Formula  System  Functional  Remark  C_Q(⁶⁷Zn) [MHz]
amorphous Ga-Zn oxide (Ga:Zn = 1:5)  Zn atom (bonded to 4 O; 3.60 Å from the defect) at an O vacancy (charge +2; the missing O was bonded to 4 Zn; nearest metals Zn at 2.1 Å, Zn at 2.6 Å, Zn at 2.7 Å, Zn at 2.8 Å and Zn at 3.4 Å)  HSE06 on r2SCAN geometries  such values missed their lab check; a learned potential made the glass  8.6